{"formula": "Co3Ni12Ga", "sg": "P4/mmm", "xc": "HSE06", "calculated VBM–CBM gap [eV]": 0.00}
{"formula": "monoclinic Cu₃O₂F₂", "sg": "P2₁/c", "xc": "r2SCAN", "m*h,b [m_e]": 2.5, "hole effective mass at 15° from the a* axis [m_e]": 2.7, "mh at 15° to [001] [m_e]": 9.4}
{"formula": "Ba2FeAs2", "sg": "Ibam", "xc": "r²SCAN+rVV10", "largest sphere-integrated spin magnetisation [μ_B]": 3.20}
{"formula": "Rh2ZnSn", "sg": "Fm-3m", "xc": "r2SCAN", "optical absorption per unit volume of a small spherical particle in water between 400 and 700 nm [μm²/μm³]": 17, "optical absorption per unit volume of a small spherical particle in water between 700 and 1350 nm [μm²/μm³]": 7.7}
{"formula": "TiPd3Pt4", "sg": "I4/mmm", "xc": "r2SCAN", "DOS(EF) (with SOC) [per eV per atom]": 0.96}
{"formula": "Ca2Zn16Al", "sg": "R3m", "xc": "r2SCAN", "optical absorption per unit volume of a small spherical particle in water between 400 and 700 nm [μm²/μm³]": 8.5, "optical absorption per unit volume of a small spherical particle in water between 700 and 1350 nm [μm²/μm³]": 3.6}
{"formula": "Y4BiAs3", "sg": "P63/mmc", "xc": "r²SCAN+rVV10", "avg. Bader vol. (Y) [Å3]": 16.0, "avg. Bader vol. (Bi) [Å3]": 41.9, "avg. Bader vol. (As) [Å3]": 34.1}
{"formula": "orthorhombic AgN₂Br", "sg": "Amm2", "xc": "r²SCAN + spin-orbit coupling", "spin-orbit-induced spin splitting in the valence band [meV]": 3, "valence-band spin-splitting strength αv [eV Å]": 0.13, "conduction band spin-splitting energy [meV]": 0.00}